DFT results

Cu2TcBr6 [P21/c] by HSE06 => theoretical VBM–CBM gap 1.56 eV
Ba5Sb4 [Cmce] by r²SCAN => theoretical VBM–CBM gap 0.52 eV
Cs2K2OI2 [I4/mmm] by DD-r²SCANH with spin-orbit coupling => theoretical VBM–CBM gap 4.24 eV
SrGa4Se7 [Pmn21] by G0W0 with spin-orbit coupling => theoretical VBM–CBM gap 3.21 eV
KYBeF6 [P21/m] by DD-RSH-CAM with spin-orbit coupling => theoretical VBM–CBM gap 14.11 eV
Ho5Pt2Te2 [Cmcm] by HSE06 (remark: 4f levels left out) => theoretical VBM–CBM gap 0.00 eV
La2OSeF2 [R-3m] by G0W0 with spin-orbit coupling => theoretical VBM–CBM gap 4.38 eV
Ti3GeO8 [Cmmm] by an optimally tuned hybrid with spin-orbit coupling => theoretical VBM–CBM gap 3.24 eV
Be2Si2AsP3 [C2] by HSE06 => theoretical VBM–CBM gap 1.68 eV
BaLa2O4 [Pnma] by DD-r²SCANH with spin-orbit coupling => theoretical VBM–CBM gap 5.43 eV
SrY2S4 [Pnma] by evGW0 => theoretical VBM–CBM gap 3.58 eV [lab value: band gap = 3.1 eV (orthorhombic)]
YAlGeO5 [Pbam] by HSE06 => theoretical VBM–CBM gap 6.04 eV
Bi2ScS4Br [Pnma] by HSE06 => theoretical VBM–CBM gap 2.35 eV
HfTi2N4 [Pnma] by HSE06 => theoretical VBM–CBM gap 0.70 eV
cubic BaTiO3 [Pm-3m] by HSE06 => theoretical VBM–CBM gap 3.22 eV [lab value: band gap = 3.41 eV (thermal gap from high-temperature equilibrium conductivity (above 600 C), conductivity minimum vs PO2)]
Ba3ThSe7 [Imm2] by HSE06 => theoretical VBM–CBM gap 1.76 eV
LiHfSe2 [P-3m1] by r²SCAN+rVV10 => theoretical VBM–CBM gap 0.00 eV
K3Bi2(BO3)3 [P21/c] by r²SCANh => theoretical VBM–CBM gap 4.37 eV
Sc2CuSe [Cmcm] by HSE06 => theoretical VBM–CBM gap 0.00 eV
LaIr2Zn4 [I4/mmm] by r²SCAN => theoretical VBM–CBM gap 0.00 eV
Ba2Zn3F10 [C2/m] by HSE06 => theoretical VBM–CBM gap 7.01 eV
BaLaSmCuO5 [Cmmm] by HSE06 (remark: 4f levels left out) => theoretical VBM–CBM gap 3.35 eV
Ti2ReTc [Fm-3m] by r²SCAN => theoretical VBM–CBM gap 0.00 eV
CdS [P63mc] by an optimally tuned hybrid with spin-orbit coupling => theoretical VBM–CBM gap 2.70 eV [lab value: CdS (phase not stated): band gap = 2.4 eV (bulk macrocrystals)]